First-principles data

Fe(110) on Nb2O5(110) (B-type pentoxide type)
functional: r2SCAN+rVV10 with HSE06 band edges
electron barrier: 0.49 eV

Cu(111) on N-ended Ta2N(0001) (ε-Fe2N type)
functional: r2SCAN+rVV10
work of separation: 1.98 J/m²
work of adhesion (at most twice the metal's surface energy): 1.98 J/m²
contact angle: 86 degrees
spacing: 1.56 Å

Y3Si5/Si(100) interface, with Sn segregation
functional: r2SCAN with HSE06 band edges
remark: this method failed its lab check
electron barrier: 0.56 eV
hole barrier: 0.56 eV

ZrIr3(110) [Pm-3m]/La2O3(110) [Ia-3] interface
functional: r2SCAN+rVV10
shortest distance across: 2.07 Å
interface dipole: 2.43 eV

HfO2(001) [P42/nmc] on a RuS2(100) [Pa-3] substrate
functional: r2SCAN+rVV10 with HSE06 band edges
valence offset (film less substrate): -2.41 eV
conduction offset (film less substrate): 2.14 eV

Pt(111) on Ga2O3(010) (β-gallia structure)
functional: r2SCAN+rVV10
remark: this method failed a lab check: a work of adhesion's change between two substrates
work of separation: 1.77 J/m²
work of adhesion (at most twice the metal's surface energy): 1.77 J/m²
contact angle: 99 degrees

TiSi(110) [Pnma]/Si(100) [Fd-3m] interface
functional: r2SCAN+rVV10
remark: this method failed a lab check: work of separation
work of separation: 2.07 J/m²

Rh(001) on BeAl2O4(100) (olivine type)
functional: r2SCAN+rVV10 with HSE06 band edges
electron barrier: 5.37 eV